Calculated properties

Compound & System & Functional & Remark & ΔΦe, positive for increasing effective work function [eV] \\
\hline
carbon on the nitrogen site in an amorphous HfO₂/amorphous SiO₂ stack between TiN(001) electrodes with 1.7 excess oxygen atoms per nm² & in the electrode's outer plane at interface 1 (with the amorphous HfO2), at a site bonded to 5 Ti, 8.6×10¹³ per cm² & LAK & one site in one model; only its sign was checked against measurements & -0.01 \\
Al on N's site in a stack of amorphous Ta2O5 between TiN(001) electrodes with 5.2 more O per nm² & 1.5 Å from the electrode's outer plane at interface 1, at a site bonded to 5 Ti, 8.6×10¹³ per cm² & DFT (PBEsol) & one site in one model; the defect moves or rebonds away from this site; includes a wider rearrangement of the stack; only its sign was checked against measurements & -0.46 \\